Ti impurity at the Σ9 (114)[1-10] symmetric tilt grain boundary in body-centered cubic W (0.85 nm² per solute atom) was studied in PBEsol (remark: the same calculation in r2SCAN missed its lab check), where its segregation energy at the most stable site, relative to a substitutional site in bulk W (negative = favorable segregation) equals -0.37 eV.